Simulation summary

Task: estimate the r2SCAN+rVV10 result for the HfI₄/monoclinic ZrO₂(-111) adsorption system, bare surface (molecularly adsorbed at 0.75 per nm²).
Answer: shortest bond from adsorbate I to surface Zr 3.06 angstrom, shortest bond from adsorbate Hf to surface O 1.97 angstrom and largest change in hafnium-iodine bond length on adsorption 0.350 angstrom